{"compound": "tetragonal BTO", "space_group": "P4mm", "system": "Mo on the Ba site (Mo_Ba)", "method": "HSE06", "remark": "the perfect host is probably unstable at 0 K", "distance from the Mo atom to its nearest neighbour, O (charge +1) [Å]": 1.96, "displacement of the Mo atom from the lattice site (charge +1) [Å]": 0.91}